We ran HSE06@PBE on Ag3InS2 in Ibam, orthorhombic and found that its calculated E_gap is 0.8 eV.
We ran PBE0@PBE on Al4AsP3 in Cm, monoclinic and found that its calculated E_gap is 3.2 eV.
We ran DFT-PBE on the (110) surface of chalcopyrite ZnSiP2 in I-42d (9.6 Å film) and found that its calculated E_gap is 1.0 eV. Experiment gives bulk ZnSiP2 (chalcopyrite, I-42d) a band gap of 2.07 eV.
When Li3PSeS3 in Cm, monoclinic is calculated with DFT-HSE06, the calculated E_gap is 3.7 eV.